Calculated properties

compound; case; theory; remark; result
InGaZnO4 in a low-density amorphous state at 5.24 g/cm³; "O atom (bonded to 1 In and 3 Zn; 3.14 Å from the defect) at an O vacancy holding one H (charge +1; as H on metal; the missing O was bonded to 2 In and 2 Zn; nearest metals Zn at 1.7 Å, In at 2.3 Å, Zn at 2.4 Å, In at 2.8 Å and Zn at 4.3 Å)"; DFT (r2SCAN); "such values missed their lab check; a learned potential made the glass; includes a lasting rearrangement of the glass"; "quadrupole coupling C_Q of ¹⁷O 3.11 MHz; field-gradient asymmetry η 0.88"
amorphous In-Ga-Zn oxide (In:Ga:Zn = 3:1:2); "O atom (bonded to 2 In and 2 Zn; to 3 In and 1 Zn without the defect; 3.67 Å from the defect) at interstitial H (charge +1; as a hydroxyl; nearest metals Zn at 2.4 Å, In at 2.5 Å, Ga at 2.6 Å, Ga at 2.9 Å and In at 2.9 Å)"; LAK on r2SCAN geometries; "such values missed their lab check; a learned potential made the glass; includes a lasting rearrangement of the glass"; quadrupole coupling C_Q of ¹⁷O -2.34 MHz
amorphous InZnO_x (In/Zn = 1/1); "O atom (bonded to 1 In and 3 Zn; 2.56 Å from the defect) at interstitial H (charge -1; as H on metal; nearest metals Zn at 1.8 Å, In at 1.9 Å, Zn at 2.0 Å, Zn at 3.0 Å and In at 3.1 Å)"; LAK on r2SCAN geometries; "such values missed their lab check; a learned potential made the glass; it may ionize in a larger cell; usually not the lowest form at this charge; the sign means little, as η is near 1"; quadrupole coupling C_Q of ¹⁷O -1.80 MHz
amorphous oxide with a metal composition of In:Ga:Zn = 4:2:3; "O atom (bonded to 2 In and 2 Ga; to 1 In and 2 Ga without the defect; 3.97 Å from the defect) at an O vacancy (charge +2; the missing O was bonded to 1 In, 2 Ga and 1 Zn; nearest metals In at 2.2 Å, Ga at 2.2 Å, Ga at 2.4 Å, Zn at 3.1 Å and Ga at 3.2 Å)"; HSE06 on r2SCAN geometries; "such values missed their lab check; a learned potential made the glass; the structure isn't a minimum in HSE06"; quadrupole coupling C_Q of ¹⁷O 4.01 MHz